Computed values

Q: What does r2SCAN meta-GGA give for Si₃C [R3m, #160] (under an applied pressure of 5 GPa) (remark: doubtful: the k-mesh, or the interpolation on it, may be too coarse)?
A: The unit-cell parameter a is 3.333 Å, the c-axis lattice parameter is 17.54 Å, the crystal density is 2.841 g cm⁻³ and the change in cell volume is -4.382 %.

Task: estimate the r2SCAN meta-GGA result for GaAl₂N₃ [Imm2, #44].
Answer: unit-cell parameter a 3.122 Å, b-axis lattice constant 9.364 Å, c-axis lattice parameter 4.409 Å, crystal density 4.270 g cm⁻³, mean nearest-neighbor separation 1.896 Å and minimum first-shell distance around Ga 1.948 Å